We ran r2SCAN meta-GGA on La2Cu3Pd3Al (P1) and found that its E_form is -0.53 eV/atom.
When RhCo4 (I4/mmm) is calculated with HSE06 hybrid DFT (remark: doubtful: it includes the strain energy of another functional's geometry), the E_form is -0.11 eV/atom.
When trigonal SrMgAlSi3 (No. 156) is calculated with PET-MAD-S 1.6 (machine-learned potential), the E_form is -0.12 eV/atom.
We ran r2SCAN meta-GGA on tetragonal Ca2CoNiO2 (No. 121) (remark: doubtful: it includes the strain energy of another functional's geometry) and found that its E_form is -1.49 eV/atom.
When orthorhombic BaSrCa6Se8 (No. 44) is calculated with DFT (PBEsol), the E_form is -2.01 eV/atom.
We ran optB88-vdW on orthorhombic Ag2Nb3Se6Te (No. 38) (remark: doubtful: it includes the strain energy of another functional's geometry) and found that its E_form is -0.65 eV/atom.
We ran PET-OMAD-S (machine-learned potential) on orthorhombic WIr3 (No. 59) and found that its E_form is -0.31 eV/atom.
We ran r2SCAN meta-GGA on tetragonal TiNbSb (No. 107) and found that its E_form is -0.38 eV/atom.